Calculated properties

With GGA-PBEsol, we obtain for In2Al2NP3 (Pmm2) (-3% uniaxial strain along [010]) an average volume per atom of 19.5 Å^3/atom.
With r²SCAN, we obtain for BeMgZn2S4 (P-42m) (remark: without LO-TO splitting) a highest optical phonon frequency at Γ of 482 cm⁻¹.
With vdW-DF3-opt1, we obtain for Ba2SrCa (Cmm2) (remark: doubtful) a Fermi velocity averaged over the Fermi surface of 2.256 10⁵ m/s.
Calculations on orthorhombic SrAg2GaSn (Imm2) with LDA yield an electronic density of states near the Fermi level (within about 0.2 eV) of 0.468 states/eV per atom.
With PBEsol+DMFT, we obtain for tetragonal Pd3CoAg2 (P4/mmm) a largest long-lived d-shell local moment in the paramagnetic state of 1.892 Bohr magnetons and a highest instantaneous on-site magnetic moment of the d electrons of 1.983 Bohr magnetons.
With SevenNet-l3i5 (machine-learned potential), we obtain for orthorhombic Sr2AgAuCu2Si4 (C222) an average volume per atom of 19.0 Å^3/atom.
Calculations on tetragonal TiMoPt6 (P4/mmm) with PBEsol+SOC yield an electronic density of states near the Fermi level (within about 0.2 eV) of 0.963 states/eV per atom, a max. atomic spin moment ms of 1.013 Bohr magnetons and a magnitude of the largest atomic orbital magnetic moment of 0.034 Bohr magnetons.
With OFR2, we obtain for trigonal Ru7Al2 (P-3m1) (using the Fe7Al2 cell parameters) a total magnetic moment per atom of 0.13 μ_B/atom.
Calculations on rock-salt ZnO (Fm-3m) (-1% uniaxial strain along [111]) with LDA (VWN) yield a calculated smallest direct gap of 2.287 eV. In the lab, unstrained ZnO (adamantine, P63mc) shows a band gap of 3.3 eV (300 K).
With GGA-PBEsol, we obtain for VWRhNi (Pmmm) (remark: without LO-TO splitting) a highest optical phonon frequency at Γ of 278 cm⁻¹.
Calculations on tetragonal Co2HfV (P4/mmm) with PBEsol+DMFT yield a largest long-lived d-shell local moment in the paramagnetic state of 1.127 Bohr magnetons, a highest instantaneous on-site magnetic moment of the d electrons of 2.189 Bohr magnetons and an effective mass enhancement of 2.275.
Calculations on orthorhombic CdAlB4 (Immm) (using the MgAlB4 cell parameters) with PBEsol+D3 yield a calculated band gap Eg of 0.00 eV.